[optB88-vdW] HfTiO4 (space group P21212), Ga substituting for Ti, 1 in 4: total spin moment ms of the cell = 1 μ_B, max. atomic spin moment ms = 0.162 μ_B
[PBEsol] Sn₂ZrTiO₆ (space group P4mm, tetragonal): average volume per atom = 13.5 A^3/atom
[PBE+D3(BJ)] HfSSe (space group P3m1), Br substituting for S, 1 in 9: a-axis lattice constant = 3.652 Å, lattice parameter c = 6.001 Å, mean distance between the dopant and its 3 nearest neighbours = 2.784 Å, ΔV_atom/V_atom = 0.978 %
[PBE] rhombohedral bismuth ferrite (space group R3c, rhombohedral): a-axis lattice constant = 5.619 Å, lattice parameter c = 14.01 Å; vs observed: a = 5.57, c = 13.9 Å (rhombohedrally distorted perovskite, 298 K, hexagonal axes)
[LDA] lithium zinc phosphide (space group F4̄3m, cubic) (remark: doubtful): average high-frequency dielectric constant = 10.05, polarization-averaged long-wavelength refractive index = 3.170
[LDA] Zr3Ti3V2C4N4 (space group P2/m) (remark: doubtful: it includes the strain energy of another functional's geometry): formation energy = -1.38 eV/atom
[SevenNet-0+D3(BJ) (machine-learned potential)] Sb₂Se₂Te (space group R3m, rhombohedral), isolated sheet, 1 layer thick: formation energy = -0.19 eV/atom
[r²SCAN] CuAl3 (space group C2/m), Sn substituting for Al (next to 8 Al and 4 Cu), 1 in 27 (remark: doubtful: it includes the strain energy of another functional's geometry): substitution energy = 0.97 eV